Relaxed structures from a DFT study of interstitial H near the interface of HfO2 on In-terminated InAs(001)

They can include metastable forms and reference structures, such as a clean host or a free molecule. Learned potentials proposed many of the starting structures, and made any amorphous part.

A periodic cell (As40H3Hf42In48O95, net moment 1 μB), relaxed in r2SCAN:
228
Lattice="12.2171 0 0 0 12.2171 0 -0.5656 0.4822 28.2393" pbc="T T T"
O 0.868 0.743 0.043
In 12.031 2.757 0.242
In 5.894 3.254 0.204
In 8.614 6.877 0.418
In 9.285 11.9 0.446
In 2.856 0.111 0.727
In 2.754 6.514 0.762
As 10.659 7.965 1.605
As 1.196 4.627 1.705
As 7.359 4.895 1.697
As 10.355 1.619 1.838
As 7.349 10.787 1.78
As 4.556 1.677 1.921
As 4.522 8.027 1.856
As 1.29 10.691 2.01
In 2.88 3.238 3.24
In 11.89 6.223 3.194
In 9.011 9.283 3.241
In 11.982 0.129 3.347
In 8.836 3.291 3.251
In 5.958 0.102 3.425
In 5.884 6.329 3.353
In 2.875 9.274 3.48
As 1.331 1.706 4.785
As 10.419 4.729 4.797
As 4.327 4.784 4.828
As 1.252 7.683 4.809
As 7.469 7.818 4.836
As 7.431 1.724 4.869
As 4.391 10.844 4.943
As 10.426 10.842 4.856
In 5.851 3.237 6.346
In 12.001 3.215 6.301
In 11.987 9.279 6.316
In 2.812 0.183 6.357
In 8.934 0.164 6.385
In 2.785 6.254 6.384
In 8.927 6.251 6.357
In 5.922 9.297 6.401
As 1.326 10.795 7.845
As 4.305 1.729 7.878
As 10.494 1.691 7.856
As 1.23 4.769 7.897
As 7.364 4.768 7.884
As 4.351 7.77 7.889
As 10.46 7.771 7.868
As 7.415 10.844 7.919
In 8.954 3.246 9.33
In 11.996 12.314 9.333
In 2.792 3.28 9.391
In 2.842 9.295 9.426
In 8.92 9.25 9.409
In 5.814 12.372 9.358
In 5.842 6.268 9.457
In 11.959 6.307 9.463
As 1.229 1.721 10.821
As 7.391 1.711 10.771
As 10.373 4.8 10.947
As 10.537 10.723 10.861
As 4.395 10.794 10.947
As 4.264 4.801 10.99
As 1.301 7.809 11.014
As 7.379 7.77 11.004
In 8.872 12.254 12.143
In 2.811 12.423 12.25
In 5.933 3.269 12.318
In 11.891 3.196 12.365
In 2.759 6.308 12.63
In 8.855 6.253 12.594
In -0.219 9.295 12.595
In 5.953 9.344 12.597
As 4.471 1.615 13.696
As 10.083 1.757 13.672
As 1.037 11.322 13.83
As 7.761 10.757 13.927
As 1.218 4.563 14.018
As 7.289 4.672 14.123
As 4.278 7.931 14.139
As 10.52 7.629 14.161
H 2.051 10.657 14.861
In 6.066 12.328 15.114
In 3.079 3.151 15.241
In 11.538 0.531 15.368
In 8.477 2.745 15.525
In 11.503 5.525 15.511
In 5.569 6.095 15.476
In 9.464 9.375 15.813
In 3.395 9.667 16.032
O 3.897 4.9 16.07
O 11.082 10.814 16.072
O 10.044 4.135 16.151
O 5.355 10.769 16.275
O 6.695 1.694 16.448
O 2.742 1.699 16.626
O -0.135 2.034 16.784
H 8.166 9.368 16.945
O 9.468 1.654 17.172
O 1.585 9.228 17.363
O 10.879 8.368 17.547
O 5.626 6.334 17.645
O 11.788 5.368 17.689
O 8.443 6.558 17.661
Hf 10.707 3.238 17.847
Hf -0.214 10.122 17.753
O 4.194 9.037 17.891
Hf 1.461 1.691 18.027
Hf 3.88 5.287 18.079
Hf 5.746 10.367 18.224
Hf 5.849 1.814 18.286
O 4.706 3.359 18.302
O 0.795 11.943 18.285
Hf 10.248 6.729 18.511
O 4.922 12.281 18.509
O 2.285 3.916 18.557
O 10.142 10.895 18.636
O 7.562 11.409 18.586
O 2.313 6.538 18.711
Hf 9.114 0.494 18.824
Hf 7.08 6.809 19
Hf 2.597 8.675 19.115
O 6.947 8.883 19.055
O 0.114 3.095 19.207
O 9.752 4.612 19.163
O 7.573 2.046 19.259
Hf 0.78 5.166 19.442
O 10.037 2.142 19.648
O 2.597 1.285 19.685
O 0.455 9.635 19.702
Hf 8.677 9.965 19.76
O 2.904 10.597 19.771
O 9.058 7.779 19.883
O 11.783 6.882 19.967
O 4.369 5.106 20.059
O 7.237 5.085 20.082
Hf 3.471 3.22 20.242
O 4.369 7.897 20.211
Hf 8.47 3.515 20.334
O 5.345 10.458 20.285
O 5.054 1.903 20.427
Hf 1.233 11.516 20.419
Hf 4.248 12.128 20.471
O 11.738 12.54 20.572
O 9.023 11.862 20.774
O 2.144 4.919 20.996
Hf 11.548 2.385 21.113
O 1.859 7.874 21.122
Hf -0.045 8.424 21.285
O 10.241 9.543 21.264
O -0.285 4.55 21.39
Hf 3.475 6.507 21.426
O 6.899 7.306 21.499
Hf 5.63 8.903 21.521
O 7.693 9.772 21.723
O 1.245 2.532 21.823
O 2.659 12.179 21.841
O 5.821 12.362 21.906
O 9.733 3.237 21.997
O 6.984 3.295 22.032
O 8.889 5.849 22.048
Hf 8.888 7.955 22.03
Hf 10.59 11.522 22.107
O 0.418 10.471 22.183
O 3.739 2.931 22.283
Hf 6.913 5.312 22.348
O 5.007 5.614 22.523
Hf 5.517 1.975 22.6
O 11.205 1.177 22.72
O 10.868 7.443 22.654
Hf 10.573 5.103 22.815
O 4.238 8.063 22.796
Hf 1.425 4.477 22.891
Hf 2.33 1.465 23.231
O 5.596 10.121 23.246
Hf 7.167 11.417 23.158
O 2.741 5.887 23.328
O 9.049 12.269 23.433
O 0.097 5.65 23.837
Hf 9.844 1.959 23.985
O 8.618 8.061 23.989
O 4.095 1.068 24.099
O 6.708 1.076 24.087
O 11.115 3.521 24.128
O 10.853 10.629 24.055
O 1.892 3.17 24.324
O 1.03 0.432 24.356
O 6.863 5.361 24.357
Hf 4.543 6.153 24.441
Hf 0.739 10.599 24.384
Hf 4.278 9.266 24.568
O 9.841 5.745 24.683
O 0.397 8.59 24.693
O 2.757 10.59 24.725
Hf 10.605 7.836 24.815
O 8.395 3.044 24.881
O 7.77 10.542 24.963
O 5.776 7.827 25.075
O 3.208 7.659 25.27
O 4.149 4.543 25.428
O 10.643 0.967 25.534
Hf 11.598 4.82 25.719
Hf 7.489 8.596 25.732
Hf 9.619 11.219 25.658
Hf 7.009 1.841 25.944
Hf 8.269 4.885 25.893
Hf 3.925 12.263 26.003
Hf 1.365 7.378 26.102
O 9.727 9.146 26.052
O 5.066 10.453 26.058
O 1.386 5.348 26.181
Hf 0.345 1.012 26.298
Hf 2.545 3.675 26.297
O 11.54 6.828 26.259
O 0.221 11.117 26.325
O 2.433 1.45 26.506
O 8.221 0.504 26.637
O 0.278 3.134 26.569
O 8.115 6.77 26.615
O 5.286 1.283 26.696
O 6.919 3.655 26.966
O 10.04 4.344 26.966
H 2.899 6.719 27.411
O 1.021 8.458 27.74
O 6.932 8.908 27.668
O 10.08 11.191 27.671
O 3.503 11.492 27.852
O 3.372 4.085 27.995
In -0.417 10.008 28.164
In 5.175 10.104 28.217

A periodic cell (As40H3Hf42In48O95, net moment 1 μB), relaxed in r2SCAN:
228
Lattice="12.2171 0 0 0 12.2171 0 -0.5656 0.4822 28.2393" pbc="T T T"
O 0.893 0.74 0.055
In 5.892 3.259 0.215
In 12.052 2.757 0.259
In 8.619 6.881 0.41
In 9.292 11.899 0.446
In 2.774 6.502 0.747
In 2.863 0.094 0.754
As 10.673 7.956 1.597
As 1.221 4.623 1.709
As 7.378 4.891 1.696
As 10.372 1.61 1.839
As 4.54 8.013 1.846
As 7.362 10.778 1.777
As 4.574 1.666 1.925
As 1.303 10.668 2.026
In 2.903 3.23 3.247
In 11.914 6.22 3.194
In 9.034 9.279 3.238
In 8.86 3.288 3.252
In 5.988 0.099 3.429
In 12.003 0.123 3.353
In 5.911 6.328 3.355
In 2.906 9.251 3.487
As 1.363 1.69 4.788
As 10.455 4.716 4.796
As 4.359 4.775 4.827
As 1.287 7.658 4.817
As 7.504 7.81 4.836
As 7.469 1.714 4.872
As 4.431 10.825 4.94
As 10.454 10.83 4.858
In 5.887 3.231 6.342
In 12.039 3.203 6.307
In 12.029 9.27 6.312
In 2.847 0.155 6.352
In 8.973 0.156 6.395
In 2.816 6.224 6.401
In 8.97 6.246 6.355
In 5.978 9.3 6.41
As 4.354 1.697 7.86
As 10.548 1.67 7.868
As 1.278 4.726 7.925
As 7.416 4.751 7.876
As 4.393 7.764 7.876
As 10.515 7.757 7.865
As 1.363 10.779 7.852
As 7.483 10.828 7.946
In 9.007 3.234 9.329
In 2.824 3.188 9.401
In 5.896 6.268 9.427
In 2.883 9.268 9.426
In 9.026 9.251 9.438
In -0.18 12.286 9.363
In 5.874 12.373 9.357
In 12.009 6.297 9.467
As 7.465 1.692 10.782
As 1.277 1.647 10.89
As 4.331 4.747 10.921
As 10.651 10.687 10.948
As 4.409 10.82 10.93
As 10.423 4.787 10.95
As 1.334 7.81 11.031
As 7.449 7.758 10.983
In 8.973 12.256 12.158
In 6.009 3.28 12.291
In 11.929 3.175 12.371
In 2.836 12.359 12.377
In 2.759 6.178 12.515
In 6.052 9.426 12.481
In 8.933 6.267 12.594
In -0.038 9.328 12.751
As 4.512 1.672 13.672
As 10.223 1.682 13.726
As 4.521 7.697 13.892
As 7.766 10.801 13.934
As 1.238 4.552 14.033
As 7.376 4.644 14.11
As 10.572 7.644 14.183
As 1.484 11.079 14.231
H 3.55 8.53 14.756
In 6.059 12.383 15.104
In 11.807 0.454 15.326
In 3.098 3.142 15.254
In 8.536 2.693 15.505
In 11.508 5.526 15.52
In 5.672 5.986 15.546
In 9.425 9.414 15.749
O 3.916 4.902 16.075
O 11.052 10.823 16.068
O 10.053 4.132 16.152
In 3.139 10.145 16.163
O 5.208 10.868 16.246
O 6.693 1.709 16.466
O 2.735 1.678 16.63
O -0.138 2.038 16.791
H 8.172 9.364 16.939
O 9.441 1.678 17.207
O 1.529 9.3 17.368
O 10.86 8.376 17.576
O 11.775 5.379 17.701
O 5.603 6.358 17.659
O 8.413 6.55 17.668
Hf 10.7 3.232 17.846
O 4.1 9.14 17.82
Hf -0.308 10.142 17.771
Hf 1.448 1.709 18.039
Hf 3.843 5.313 18.081
Hf 5.706 10.388 18.203
Hf 5.833 1.833 18.291
O 4.689 3.379 18.309
O 0.782 11.965 18.297
Hf 10.223 6.728 18.51
O 4.892 12.303 18.507
O 2.266 3.936 18.551
O 7.529 11.419 18.562
O 2.277 6.564 18.701
O 10.108 10.912 18.655
Hf 9.076 0.516 18.836
Hf 7.065 6.818 19.021
O 6.899 8.897 19.034
Hf 2.557 8.695 19.108
O 0.101 3.101 19.221
O 9.74 4.614 19.168
O 7.55 2.048 19.284
Hf 0.749 5.174 19.453
O 2.591 1.318 19.694
O 10.02 2.146 19.666
O 0.437 9.639 19.708
Hf 8.63 9.973 19.756
O 2.878 10.615 19.772
O 9.015 7.789 19.873
O 4.35 5.14 20.049
O 11.748 6.886 19.978
O 7.216 5.083 20.083
Hf 3.463 3.239 20.242
O 4.328 7.93 20.176
Hf 8.46 3.523 20.342
O 5.323 10.478 20.253
O 5.041 1.918 20.431
Hf 1.204 11.518 20.432
Hf 4.222 12.148 20.473
O 11.709 12.54 20.579
O 8.979 11.864 20.785
O 2.13 4.929 20.994
Hf 11.529 2.393 21.124
O 1.831 7.879 21.121
Hf -0.071 8.43 21.29
O 10.211 9.547 21.26
O -0.301 4.56 21.394
Hf 3.454 6.529 21.419
O 6.867 7.313 21.473
Hf 5.606 8.921 21.498
O 7.663 9.773 21.707
O 1.221 2.541 21.835
O 2.633 12.19 21.842
O 5.797 12.369 21.902
O 9.719 3.25 22.006
O 6.965 3.304 22.04
O 8.868 5.857 22.042
Hf 8.865 7.961 22.025
Hf 10.562 11.526 22.11
O 0.392 10.473 22.185
O 3.721 2.943 22.282
Hf 6.891 5.318 22.348
O 4.986 5.626 22.516
Hf 5.497 1.983 22.603
O 11.183 1.179 22.724
O 10.843 7.449 22.656
Hf 10.553 5.112 22.819
O 4.218 8.08 22.77
Hf 1.408 4.488 22.892
Hf 2.31 1.477 23.238
O 5.578 10.128 23.228
Hf 7.149 11.429 23.155
O 2.722 5.903 23.32
O 9.032 12.274 23.444
O 0.079 5.66 23.841
Hf 9.84 1.962 24.004
O 8.593 8.066 23.981
O 4.081 1.077 24.093
O 6.689 1.077 24.085
O 11.104 3.528 24.132
O 10.836 10.636 24.059
O 1.878 3.185 24.325
O 1.009 0.438 24.356
O 6.843 5.364 24.355
Hf 4.522 6.158 24.436
Hf 0.724 10.604 24.387
Hf 4.263 9.274 24.555
O 9.822 5.75 24.682
O 0.376 8.595 24.691
O 2.744 10.6 24.713
Hf 10.584 7.839 24.815
O 8.379 3.044 24.88
O 7.747 10.546 24.955
O 5.755 7.83 25.061
O 3.187 7.67 25.251
O 4.13 4.55 25.423
O 10.638 0.966 25.545
Hf 11.58 4.823 25.725
Hf 7.467 8.6 25.725
Hf 9.598 11.219 25.657
Hf 6.998 1.839 25.945
Hf 8.253 4.885 25.895
O 9.698 9.147 26.045
O 5.053 10.45 26.049
Hf 3.913 12.265 25.999
Hf 1.35 7.38 26.095
O 1.368 5.35 26.189
Hf 0.344 1.008 26.31
Hf 2.533 3.678 26.3
O 11.522 6.834 26.259
O 0.231 11.115 26.331
O 2.427 1.458 26.487
O 8.212 0.502 26.637
O 0.263 3.133 26.575
O 8.096 6.773 26.607
O 5.276 1.276 26.692
O 6.904 3.653 26.965
O 10.021 4.352 26.965
H 2.905 6.727 27.387
O 1.023 8.453 27.737
O 6.926 8.909 27.663
O 10.085 11.19 27.665
O 3.497 11.493 27.848
O 3.371 4.087 27.994
In -0.41 10.008 28.171
In 5.173 10.107 28.213

A periodic cell (As40H3Hf42In48O95, net moment 1 μB), relaxed in r2SCAN:
228
Lattice="12.2171 0 0 0 12.2171 0 -0.5656 0.4822 28.2393" pbc="T T T"
O 0.875 0.733 0.042
In 12.032 2.751 0.245
In 5.891 3.249 0.203
In 8.606 6.873 0.414
In 9.282 11.892 0.444
In 2.851 0.092 0.739
In 2.755 6.507 0.755
As 10.656 7.955 1.601
As 1.198 4.621 1.705
As 7.358 4.886 1.699
As 10.355 1.607 1.839
As 7.347 10.778 1.779
As 4.556 1.666 1.917
As 4.518 8.019 1.858
As 1.282 10.667 2.014
In 2.882 3.227 3.239
In 11.888 6.213 3.195
In 9.009 9.272 3.24
In 11.978 0.11 3.35
In 8.834 3.279 3.256
In 5.958 0.095 3.426
In 5.881 6.318 3.355
In 2.867 9.254 3.492
As 1.34 1.681 4.776
As 10.42 4.716 4.8
As 4.328 4.768 4.834
As 1.25 7.655 4.828
As 7.469 7.807 4.836
As 7.431 1.712 4.88
As 4.387 10.838 4.941
As 10.42 10.827 4.865
In 12.011 3.189 6.285
In 11.98 9.259 6.323
In 8.929 0.148 6.402
In 2.817 0.174 6.37
In 5.848 3.225 6.362
In 2.784 6.22 6.408
In 8.923 6.238 6.36
In 5.923 9.294 6.394
As 1.328 10.778 7.845
As 4.305 1.718 7.909
As 10.51 1.676 7.855
As 1.25 4.694 7.913
As 7.367 4.755 7.894
As 4.356 7.765 7.881
As 10.454 7.751 7.88
As 7.397 10.837 7.936
In 8.969 3.228 9.327
In 11.999 12.29 9.336
In 11.964 6.25 9.435
In 8.912 9.241 9.417
In 2.841 9.275 9.426
In 5.809 12.365 9.398
In 2.79 3.225 9.467
In 5.839 6.268 9.455
As 7.415 1.71 10.789
As 1.232 1.633 10.906
As 10.535 10.714 10.861
As 4.264 4.819 11.009
As 10.371 4.781 10.957
As 1.305 7.75 10.967
As 7.372 7.758 11.021
As 4.366 10.787 10.979
In 8.89 12.241 12.159
In 6.003 3.344 12.3
In 11.896 3.185 12.374
In 2.863 12.419 12.386
In 8.856 6.242 12.61
In 2.738 6.318 12.649
In 11.958 9.18 12.56
In 5.937 9.338 12.602
As 4.562 1.702 13.67
As 10.183 1.668 13.712
As 7.743 10.754 13.934
As 1.223 4.552 14.025
H 0.946 10.369 13.957
As 7.313 4.684 14.162
As 10.504 7.574 14.197
As 4.235 7.98 14.172
As 1.788 11.516 14.627
In 6.055 12.347 15.11
In 3.115 3.166 15.232
In 11.717 0.513 15.413
In 8.518 2.702 15.517
In 11.492 5.486 15.517
In 5.566 6.126 15.479
In 9.454 9.397 15.767
In 3.305 9.759 16.005
O 11.107 10.795 16.023
O 3.896 4.93 16.064
O 10.025 4.117 16.17
O 5.253 10.804 16.245
O 6.721 1.69 16.453
O 2.78 1.731 16.639
O -0.102 2.095 16.796
H 8.205 9.376 16.959
O 9.499 1.639 17.178
O 1.59 9.257 17.322
O 5.619 6.359 17.643
O 10.895 8.374 17.558
O 11.784 5.359 17.695
O 8.441 6.554 17.655
Hf -0.231 10.131 17.734
O 4.159 9.072 17.843
Hf 10.711 3.235 17.864
Hf 1.485 1.728 18.036
Hf 3.874 5.312 18.072
Hf 5.722 10.381 18.201
Hf 5.851 1.833 18.278
O 4.719 3.388 18.299
O 0.79 11.973 18.284
Hf 10.248 6.731 18.498
O 4.922 12.3 18.498
O 2.289 3.928 18.556
O 10.142 10.902 18.617
O 7.553 11.409 18.556
O 2.301 6.553 18.704
Hf 9.105 0.499 18.817
Hf 7.083 6.814 18.996
O 6.925 8.891 19.032
Hf 2.589 8.69 19.099
O 0.121 3.103 19.228
O 9.754 4.618 19.176
O 7.576 2.053 19.252
Hf 0.774 5.172 19.45
O 2.615 1.314 19.689
O 10.034 2.143 19.654
O 0.47 9.631 19.678
Hf 8.665 9.964 19.734
O 2.902 10.615 19.751
O 9.042 7.783 19.867
O 11.773 6.883 19.964
O 4.37 5.138 20.051
O 7.231 5.085 20.077
Hf 3.493 3.244 20.237
O 4.345 7.925 20.19
Hf 8.469 3.521 20.335
O 5.339 10.472 20.258
O 5.068 1.917 20.419
Hf 1.225 11.517 20.409
Hf 4.244 12.145 20.462
O 11.732 12.542 20.574
O 9.015 11.855 20.759
O 2.148 4.921 20.996
Hf 11.545 2.39 21.119
O 1.848 7.877 21.118
O 10.235 9.544 21.243
Hf -0.054 8.429 21.273
O -0.285 4.56 21.395
Hf 3.468 6.525 21.421
O 6.886 7.312 21.48
Hf 5.625 8.916 21.5
O 7.685 9.775 21.702
O 1.232 2.537 21.837
O 2.651 12.184 21.829
O 5.815 12.366 21.898
O 9.731 3.244 21.999
O 6.981 3.301 22.033
O 8.882 5.856 22.042
Hf 8.881 7.962 22.018
Hf 10.581 11.523 22.096
O 0.408 10.468 22.168
O 3.739 2.93 22.276
Hf 6.905 5.319 22.34
O 4.998 5.619 22.518
Hf 5.517 1.978 22.598
O 10.863 7.449 22.646
O 11.196 1.174 22.72
Hf 10.566 5.108 22.814
O 4.234 8.073 22.778
Hf 1.42 4.483 22.891
Hf 2.326 1.467 23.228
O 5.592 10.123 23.231
Hf 7.163 11.42 23.152
O 2.734 5.898 23.324
O 9.042 12.27 23.424
O 0.09 5.654 23.84
Hf 9.842 1.96 23.986
O 8.611 8.066 23.977
O 10.846 10.627 24.045
O 4.093 1.069 24.093
O 6.704 1.073 24.084
O 11.11 3.523 24.128
O 1.024 0.433 24.349
O 1.895 3.175 24.321
O 6.857 5.362 24.35
Hf 4.536 6.154 24.436
Hf 0.732 10.599 24.375
Hf 4.274 9.27 24.556
O 9.833 5.747 24.68
O 0.393 8.591 24.687
O 2.751 10.592 24.713
Hf 10.6 7.837 24.806
O 8.388 3.042 24.878
O 7.764 10.542 24.955
O 5.771 7.829 25.062
O 3.204 7.664 25.26
O 4.143 4.547 25.427
O 10.64 0.963 25.532
Hf 11.59 4.82 25.72
Hf 7.483 8.595 25.725
Hf 9.615 11.217 25.652
Hf 7.006 1.837 25.942
Hf 8.261 4.884 25.888
O 9.719 9.144 26.044
Hf 3.92 12.264 25.997
Hf 1.361 7.377 26.093
O 5.059 10.451 26.05
O 1.378 5.346 26.182
Hf 0.345 1.009 26.296
Hf 2.54 3.675 26.295
O 11.534 6.831 26.254
O 0.217 11.113 26.317
O 2.43 1.45 26.494
O 8.218 0.5 26.634
O 0.271 3.13 26.569
O 8.104 6.769 26.61
O 5.282 1.278 26.693
O 6.912 3.653 26.962
O 10.031 4.345 26.964
H 2.9 6.72 27.402
O 1.019 8.453 27.734
O 6.925 8.905 27.661
O 10.078 11.185 27.665
O 3.496 11.488 27.846
O 3.37 4.083 27.993
In -0.421 10 28.157
In 5.169 10.101 28.212

A periodic cell (As40H3Hf42In48O95, charge -1), relaxed in r2SCAN:
228
Lattice="12.2171 0 0 0 12.2171 0 -0.5656 0.4822 28.2393" pbc="T T T"
O 0.867 0.75 0.051
In 12.03 2.758 0.241
In 5.897 3.247 0.196
In 8.613 6.875 0.418
In 9.286 11.902 0.441
In 2.86 0.116 0.719
In 2.76 6.505 0.76
As 10.659 7.963 1.6
As 1.196 4.625 1.703
As 7.356 4.891 1.693
As 10.353 1.617 1.835
As 7.353 10.785 1.774
As 4.559 1.676 1.919
As 4.525 8.021 1.853
As 1.29 10.692 1.999
In 2.879 3.234 3.238
In 8.83 3.285 3.244
In 11.89 6.221 3.189
In 9.01 9.279 3.238
In 11.979 0.122 3.341
In 5.958 0.096 3.419
In 5.883 6.321 3.351
In 2.866 9.266 3.467
As 1.328 1.699 4.776
As 10.417 4.722 4.782
As 4.324 4.778 4.825
As 1.249 7.678 4.803
As 7.466 7.812 4.829
As 7.43 1.718 4.862
As 4.384 10.834 4.923
As 10.423 10.837 4.852
In 2.812 0.171 6.344
In 5.846 3.226 6.343
In 11.995 3.208 6.292
In 8.927 6.242 6.346
In 11.981 9.271 6.315
In 8.927 0.157 6.385
In 2.78 6.249 6.383
In 5.905 9.285 6.388
As 10.49 1.687 7.847
As 1.328 10.788 7.83
As 4.3 1.712 7.865
As 1.222 4.761 7.884
As 7.363 4.76 7.868
As 4.344 7.761 7.887
As 10.453 7.759 7.857
As 7.387 10.84 7.898
In 8.947 3.24 9.326
In 12.005 12.314 9.321
In 2.783 3.265 9.376
In 8.887 9.239 9.378
In 2.831 9.288 9.43
In 5.793 12.355 9.365
In 5.839 6.251 9.453
In 11.955 6.297 9.46
As 1.232 1.716 10.818
As 7.383 1.7 10.755
As 10.519 10.706 10.793
As 10.367 4.79 10.943
As 4.26 4.773 10.964
As 1.301 7.784 11.006
As 7.373 7.757 10.992
As 4.385 10.776 10.955
In 8.895 12.251 12.104
In 5.917 3.248 12.315
In 2.775 12.382 12.272
In 11.889 3.189 12.369
In 11.948 9.265 12.542
In 8.835 6.232 12.594
In 2.822 6.325 12.632
In 5.913 9.278 12.618
As 4.467 1.58 13.694
As 10.048 1.773 13.665
As 0.897 11.32 13.747
As 7.776 10.736 13.853
As 1.224 4.574 13.997
As 7.253 4.673 14.122
As 10.496 7.622 14.158
As 4.199 7.988 14.19
H 1.849 10.679 14.808
In 6.147 12.343 15.085
In 3.074 3.141 15.219
In 11.492 0.534 15.362
In 5.519 6.134 15.444
In 8.466 2.772 15.532
In 11.512 5.527 15.507
In 9.436 9.411 15.775
In 3.42 10.053 16.021
O 3.898 4.877 16.068
O 11.059 10.827 16.089
O 10.044 4.142 16.154
O 5.652 10.779 16.31
O 6.706 1.709 16.451
O 2.726 1.702 16.614
O -0.151 2.029 16.783
H 8.182 9.402 16.954
O 9.458 1.662 17.191
O 1.512 9.166 17.431
O 5.616 6.33 17.642
O 10.846 8.371 17.557
O 11.789 5.372 17.688
O 8.428 6.559 17.682
Hf -0.231 10.105 17.768
Hf 10.703 3.241 17.85
O 4.194 9.116 17.87
Hf 1.453 1.687 18.018
Hf 3.893 5.256 18.074
Hf 5.787 10.355 18.229
Hf 5.856 1.791 18.288
O 4.703 3.326 18.3
O 0.793 11.943 18.286
Hf 10.238 6.735 18.52
O 4.915 12.264 18.511
O 2.283 3.899 18.558
O 2.341 6.517 18.717
O 10.139 10.91 18.667
O 7.572 11.43 18.671
Hf 9.124 0.502 18.852
Hf 7.055 6.808 19.005
Hf 2.623 8.677 19.05
O 6.976 8.879 19.077
O 0.109 3.099 19.209
O 9.748 4.614 19.167
O 7.571 2.055 19.276
Hf 0.789 5.171 19.431
O 2.581 1.264 19.682
O 10.037 2.154 19.667
O 0.388 9.686 19.743
Hf 8.693 9.972 19.787
O 2.892 10.578 19.791
O 9.08 7.782 19.907
O 11.797 6.883 19.967
O 4.371 5.069 20.062
O 7.235 5.09 20.094
Hf 3.458 3.202 20.248
O 4.437 7.85 20.192
Hf 8.472 3.521 20.344
O 5.347 10.447 20.313
O 5.042 1.887 20.435
Hf 1.234 11.531 20.407
Hf 4.249 12.105 20.471
O 11.733 12.55 20.584
O 9.031 11.873 20.824
O 2.143 4.921 20.993
Hf 11.552 2.389 21.119
O 1.877 7.885 21.098
Hf -0.026 8.428 21.277
O 10.243 9.55 21.303
O -0.281 4.549 21.401
Hf 3.48 6.509 21.401
O 6.92 7.305 21.522
Hf 5.639 8.894 21.526
O 7.7 9.769 21.741
O 1.261 2.535 21.814
O 2.668 12.186 21.848
O 5.835 12.359 21.905
O 9.737 3.236 22.013
O 6.983 3.296 22.036
Hf 8.902 7.951 22.038
O 8.899 5.841 22.057
Hf 10.609 11.524 22.127
O 0.432 10.488 22.211
O 3.744 2.937 22.293
Hf 6.918 5.316 22.352
O 5.014 5.634 22.518
Hf 5.521 1.971 22.595
O 11.222 1.185 22.738
O 10.881 7.439 22.663
Hf 10.583 5.104 22.824
O 4.226 8.08 22.787
Hf 1.435 4.48 22.89
Hf 7.185 11.412 23.139
Hf 2.337 1.466 23.229
O 2.748 5.893 23.319
O 5.61 10.126 23.257
O 9.066 12.264 23.475
O 0.11 5.65 23.848
Hf 9.853 1.963 23.994
O 8.629 8.057 24.002
O 4.099 1.07 24.105
O 6.716 1.081 24.081
O 11.122 3.526 24.143
O 10.867 10.625 24.076
O 1.895 3.173 24.326
O 1.043 0.437 24.369
O 6.868 5.359 24.363
Hf 4.539 6.157 24.434
Hf 0.753 10.601 24.382
Hf 4.287 9.271 24.562
O 9.85 5.748 24.695
O 0.41 8.595 24.701
O 2.77 10.598 24.732
Hf 10.615 7.842 24.819
O 8.403 3.047 24.887
O 7.773 10.538 24.963
O 5.78 7.828 25.067
O 3.214 7.663 25.269
O 4.15 4.548 25.426
O 10.651 0.974 25.549
Hf 11.607 4.823 25.726
Hf 7.494 8.597 25.729
Hf 9.617 11.221 25.651
Hf 7.011 1.841 25.935
Hf 8.273 4.887 25.892
Hf 3.93 12.263 26.003
Hf 1.373 7.381 26.104
O 9.733 9.148 26.059
O 5.072 10.454 26.063
O 1.394 5.352 26.188
Hf 0.349 1.01 26.304
Hf 2.547 3.675 26.296
O 11.548 6.833 26.265
O 0.242 11.122 26.337
O 2.441 1.45 26.523
O 8.22 0.506 26.636
O 0.29 3.138 26.574
O 8.115 6.769 26.62
O 5.289 1.286 26.698
O 6.921 3.655 26.965
O 10.048 4.345 26.975
H 2.91 6.723 27.41
O 1.029 8.457 27.746
O 6.933 8.904 27.668
O 10.083 11.196 27.669
O 3.509 11.491 27.855
O 3.375 4.088 27.995
In -0.416 10.008 28.155
In 5.178 10.101 28.215
